Computed values

1. β-Si3N4 (0001) with surface densities of 6.0 nm⁻² for NH2 and 6.0 nm⁻² for NH, surface N atom (bonded to 2 Si, and to Zn of the adsorbate; 1.4 Å below the adsorbate-free surface's top heavy atom) beside the adsorbed product of the step N-H* + ZnEt2 → N-ZnEt* + C2H6, adsorption density 0.67 nm⁻²: HSE06 ΔSCF on r2SCAN+rVV10 geometries (remark: its lab check passed, but had no case like this; the product may have lower forms) nitrogen 1s ionisation energy referred to the adsorbate-free surface's vacuum level after calibration against a single measured line 399.76 eV, N 1s binding energy shift relative to the substrate peak -0.67 eV
2. SiO2(101) (α-cristobalite, single SiOH: 4.9 nm⁻²), N atom (in C12H34N4Zr; bonded to 2 C and Zr; one of 2 alike) of reacted Zr(NEtMe)4 (turned into C12H34N4Zr (with H2 from the slab, on O)), adsorption density 0.61 nm⁻²: HSE06 ΔSCF on r2SCAN+rVV10 geometries (remark: its lab check passed, but had no case like this; other products may be lower) nitrogen 1s ionisation energy referred to the adsorbate-free surface's vacuum level after calibration against a single measured line 403.70 eV
3. clean Ru(0001), N atom (bonded to Ru of the surface) of reacted NF3 (split into N (on Ru) and 3 × F (on Ru)), adsorption density 0.99 nm⁻²: RPBE ΔSCF on r2SCAN+rVV10 geometries (remark: its lab check passed, but had no case like this; other products may be lower) N 1s core-level binding energy (CLBE, Fermi-level reference, aligned to one measured peak) 396.87 eV
4. a-HfO2 with OH coverage of 6.7 nm⁻², N atom (bonded to 2 C, and to Hf of the surface) of intact adsorbed pyridine, adsorption density 0.84 nm⁻²: HSE06 ΔSCF on r2SCAN+rVV10 geometries (remark: its lab check passed, but had no case like this; one small patch, and a learned potential made the glass) nitrogen 1s ionisation energy referred to the adsorbate-free surface's vacuum level after calibration against a single measured line 404.35 eV